Computed values

1. hydroxylated monoclinic ZrO₂(1̄11) with 4.5 bridging OH/nm², reaction (O)2Zr(C5H5)(NMe2)* + H2O → (O)2Zr(C5H5)(OH)* + HNMe2 (co-reactant's ligand exchange; following O-H* + ZrCp(NMe2)3 → O-Zr(C5H5)(NMe2)2* + HNMe2 and then O-H* + O-Zr(C5H5)(NMe2)2* → (O)2Zr(C5H5)(NMe2)* + HNMe2; the grafted Zr is bonded to three O of the surface), 1.33 nm² slab cell: r2SCAN+rVV10 r(Zr-O), bond formed, in the product geometry 2.08 Å, r(H-O), bond formed, in the product geometry 0.96 Å